DFT results

crystal, space group, method, remark, "mixing enthalpy (reference states: Ru and Rh, both in space group Fm-3m) [meV atom⁻¹]"
Ru₃Rh, No. 221, PBE, doubtful, -12.13